Relaxed structures from a DFT study of the aqueous cleavage of the Hf-O bond of Hf(OH)3-OHf(OH)3 (a cluster model of HfO2) by H2PO4⁻; 3 further explicit waters

They can include metastable forms and fragments. Learned potentials proposed many of the starting structures.

An intermediate (14 H, 2 Hf, 14 O and 1 P atoms, charge -1, singlet), relaxed in B3LYP-D4 in a continuum of water:
31
pbc="F F F"
O 2.609 2.55 -1.764
Hf 0.881 1.723 -1.157
O 0.616 0.293 -2.617
O -0.242 3.25 -1.833
O -0.778 0.686 -0.235
Hf -1.181 -0.612 1.494
O -0.306 1.011 2.468
O -1.301 -1.861 3.1
O -3.111 0 1.7
O -1.118 -1.632 -2.52
P -1.178 -2.657 -1.308
O 0.33 -2.984 -0.937
O -1.788 -1.956 -0.082
O -1.911 -3.873 -1.761
O 0.945 2.625 0.925
O 2.182 0.259 -0.026
O 0.774 -1.522 1.092
H 3.533 2.282 -1.686
H 1.214 0.229 -3.375
H -1.187 3.372 -1.676
H 0.023 0.907 3.372
H -0.579 -2.441 3.378
H -3.902 -0.497 1.455
H -0.413 -0.894 -2.505
H 0.62 -2.45 -0.104
H 0.549 3.508 0.997
H 0.465 2.027 1.613
H 1.671 -0.482 0.475
H 2.823 0.634 0.598
H -1.441 0.482 -0.913
H 1.203 -1.976 1.831

The products' complex (14 H, 2 Hf, 14 O and 1 P atoms, charge -1, singlet), relaxed in B3LYP-D4 in a continuum of water:
31
pbc="F F F"
O -1.181 -1.7 0.742
Hf -2.351 0.046 0.788
O -0.328 1.011 1.151
O -3.185 1.782 1.364
O -2.099 0.443 -1.209
Hf 2.182 0.63 -1.412
O 2.556 0.762 -3.389
O 3.944 1.461 -0.886
O 0.93 2.181 -0.884
O 1.209 -2.557 0.662
P 2.444 -1.604 0.395
O 2.005 -0.138 0.711
O 2.683 -1.474 -1.147
O 3.62 -2.124 1.156
O 0.218 -0.297 -2.09
O -2.173 -0.32 3.087
O -4.086 -0.99 0.718
H -1.665 -2.529 0.871
H 0.459 0.408 1.205
H -3.1 2.46 2.044
H 3.422 0.989 -3.754
H 4.578 1.859 -1.498
H 0.346 2.561 -1.557
H -0.027 1.61 0.408
H 0.261 -2.14 0.653
H 0.178 -1.254 -2.232
H -0.694 0.001 -1.758
H -1.456 -0.911 3.372
H -2.13 0.456 3.669
H -4.178 -1.905 0.419
H -2.381 1.281 -1.6

The reactants' complex (14 H, 2 Hf, 14 O and 1 P atoms, charge -1, singlet), relaxed in B3LYP-D4 in a continuum of water:
31
pbc="F F F"
O -0.486 -1.67 -2.391
Hf -1.831 -0.413 -1.459
O -2.796 -1.273 0.097
O -3.222 -0.597 -2.849
O -0.146 -0.027 -0.172
Hf 0.915 -1.228 1.239
O 0.65 0.255 2.649
O 2.645 0.088 0.401
O 1.342 -2.372 -0.691
O 1.345 2.204 -0.427
P 0.738 3.263 0.485
O 0.848 2.778 2.002
O 1.313 4.642 0.421
O -0.829 3.328 0.178
O -0.705 -2.344 1.616
O -1.836 1.655 -1.525
O 2.313 -2.332 2.138
H -0.764 -2.229 -3.13
H -3.64 -1.731 -0.024
H -3.783 -0.577 -3.628
H 1.06 0.172 3.521
H 2.297 0.984 0.106
H 1.448 -3.333 -0.627
H 0.738 1.787 2.192
H 0.322 0.822 -0.376
H -1.539 -2.076 1.17
H -1.197 2.653 -0.491
H -2.447 2.096 -2.131
H 3.356 0.261 1.036
H 3.239 -2.594 2.086
H 0.654 -2.189 -1.417

The reactants' complex (14 H, 2 Hf, 14 O and 1 P atoms, charge -1, singlet), relaxed in B3LYP-D4 in a continuum of water:
31
pbc="F F F"
O -1.377 -0.246 2.19
Hf -2.07 0.473 -1.377
O -1.834 -1.548 -1.701
O -3.808 0.622 -2.308
O -0.195 0.288 -0.304
Hf 0.63 -0.817 1.314
O 1.544 0.859 2.041
O -1.107 1.788 -2.57
O 2.299 -1.4 0.276
O 1.62 1.61 -1.688
P 2.994 1.857 -1.094
O 3.734 0.449 -0.899
O 3.915 2.765 -1.843
O 2.826 2.445 0.388
O -0.481 -2.505 0.277
O -2.783 1.058 0.47
O 0.759 -2.028 2.908
H -2.017 0.264 1.584
H -2.557 -2.058 -2.092
H -4.67 0.684 -2.728
H 1.955 0.887 2.916
H -0.995 -3.125 0.815
H 2.305 -2.219 -0.24
H 3.171 -0.27 -0.461
H 0.533 0.772 -0.795
H -1.061 -2.223 -0.511
H 2.313 1.849 1.023
H -3.738 1.145 0.597
H -0.151 1.917 -2.418
H 0.138 -2.387 3.553
H -1.891 -0.907 2.678

An intermediate (14 H, 2 Hf, 14 O and 1 P atoms, charge -1, singlet), relaxed in B3LYP-D4 in a continuum of water:
31
pbc="F F F"
O 2.996 2.495 -0.747
Hf 1.149 1.665 -1.059
O 1.493 0.41 -2.663
O 0.498 3.306 -2.064
O -0.637 0.791 -0.722
Hf -1.701 -0.287 0.499
O 2.111 -0.053 0.187
O -0.197 -1.416 1.847
O -3.576 0.113 -0.163
O 0.376 -1.979 -2.531
P 0.003 -2.72 -1.159
O 1.135 -2.467 -0.149
O -1.289 -2.035 -0.606
O -0.243 -4.161 -1.501
O 0.658 2.486 1.032
O -3.019 -1.572 1.973
O -1.408 1.16 1.976
H 3.644 2.393 -0.039
H 2.383 0.318 -3.031
H -0.373 3.33 -2.483
H 1.775 -0.985 0.006
H 0.415 -1.918 1.228
H -3.7 0.731 -0.897
H 0.796 -1.061 -2.491
H -0.105 2.009 1.497
H -2.639 -1.888 2.809
H 1.364 2.619 1.681
H 3.075 -0.088 0.095
H 0.364 -0.839 2.388
H -3.928 -1.295 2.17
H -1.417 0.939 2.917
